Simulation summary

LDA predicts that a neutral missing S atom (site 1 of 3) in ordered TiS1.5Se0.5 (No. 156) (24-atom cell, μi = μi(pure element)) (remark: doubtful: it includes the strain energy of another functional's geometry) has a defect formation energy of 2.97 eV.